{"compound": "AgC5O3NH4S", "space_group": "C2", "method": "r2SCAN+rVV10", "gap slope with pressure [meV/GPa]": -74.4, "theoretical gap slope with log volume [eV]": 1.76, "theoretical least direct gap slope with log volume [eV]": 1.51, "hydrostatic bulk modulus [GPa]": 23.7}
{"compound": "Ag6TeO8", "space_group": "R-3", "method": "DFT (r2SCAN)", "gap slope with pressure [meV/GPa]": -58.4, "theoretical gap slope with log volume [eV]": 2.60, "theoretical least direct gap slope with log volume [eV]": 2.66, "log moment slope with log volume": 1.42, "hydrostatic bulk modulus [GPa]": 44.5}
{"compound": "IrBi6O12", "space_group": "R-3", "method": "DFT (r2SCAN)", "gap slope with pressure [meV/GPa]": -34.3, "theoretical gap slope with log volume [eV]": 2.56, "theoretical least direct gap slope with log volume [eV]": 2.20, "log moment slope with log volume": 0.72, "hydrostatic bulk modulus [GPa]": 74.8}
{"compound": "Na3SbSe3", "space_group": "P213", "method": "r2SCAN+rVV10", "gap slope with pressure [meV/GPa]": -42.4, "theoretical gap slope with log volume [eV]": 1.00, "theoretical least direct gap slope with log volume [eV]": 1.12, "hydrostatic bulk modulus [GPa]": 23.6}
{"compound": "CuGe2P3", "space_group": "Cc", "method": "DFT (r2SCAN)", "gap slope with pressure [meV/GPa]": 21.7, "theoretical gap slope with log volume [eV]": -1.96, "theoretical least direct gap slope with log volume [eV]": -4.67, "hydrostatic bulk modulus [GPa]": 90.3, "lab value": "CuGe2P3 (E1, F-43m): bulk modulus 86.7 GPa"}
{"compound": "B4TeO8", "space_group": "C2/c", "method": "DFT (r2SCAN)", "gap slope with pressure [meV/GPa]": 45.0, "theoretical gap slope with log volume [eV]": -6.08, "theoretical least direct gap slope with log volume [eV]": -6.75, "hydrostatic bulk modulus [GPa]": 135}
{"compound": "metaboric acid (HBO2)", "space_group": "P21/c", "method": "r2SCAN+rVV10", "gap slope with pressure [meV/GPa]": 165, "theoretical gap slope with log volume [eV]": -3.85, "theoretical least direct gap slope with log volume [eV]": -3.82, "hydrostatic bulk modulus [GPa]": 23.3}
{"compound": "RhSbS4", "space_group": "C2/m", "method": "r2SCAN+rVV10", "gap slope with pressure [meV/GPa]": -115, "theoretical gap slope with log volume [eV]": 3.53, "hydrostatic bulk modulus [GPa]": 30.7}